Simulation summary

Formula, Space group, Theory, Remark, Result
MgB2C2, Cmce, HSE06, -, theoretical Eg 1.88 eV
Th3Sb3As, R3c, r2SCAN+rVV10, -, magnetic moment 0.00 μB per atom
ZrNb3Fe8, I-42d, r²SCAN, -, volume 14.0 Å3/atom
Ni2InGaO5, P-1, r2SCAN+U, -, largest site-resolved magnetic moment 1.71 μB; magnetization 0.06 T; ferromagnetic stabilization energy relative to the lowest competing magnetic order -49 meV per magnetic atom
CoIr(1 1 1) slab, I41/amd, r²SCAN, -, surface energy σ 2.47 J/m2
CoPb, Immm, r²SCAN, the magnetic order is undecided, largest site-resolved magnetic moment 2.00 μB; magnetization 0.50 T; spin polarization ratio at the Fermi energy (absolute value) 42 %; ferromagnetic stabilization energy relative to the lowest competing magnetic order 1 meV per magnetic atom
LuAl3O6, P4/nmm, r²SCAN, -, heat of formation -3.23 eV atom⁻¹
Sc2Ga3N5, P2/m, r²SCAN, -, heat of formation -1.06 eV atom⁻¹